Calculated properties

compound  system  method  remark  O 1s BE (vs. E$_{vac}$ of the adsorbate-free surface, one-point calibration to experiment) [eV]  O 1s core-level shift with respect to the substrate line [eV]  initial-state contribution to the O 1s core-level shift relative to the substrate peak [eV]  final-state contribution to the O 1s core-level shift relative to the substrate peak [eV]
α-SiO$_{2}$(0001) (quartz) with 9.7 geminal Si–OH groups per nm²  surface O atom (bonded to H and Si, and to Hf of the adsorbate; donating an H bond to O; 0.1 Å above the adsorbate-free surface's top heavy atom; one of 2 alike) beside intact adsorbed HfCl4, surface coverage 0.70 nm⁻²  r2SCAN ΔSCF on r2SCAN+rVV10 geometries  its lab check passed, but had no case like this  538.98  0.98  0.91  0.07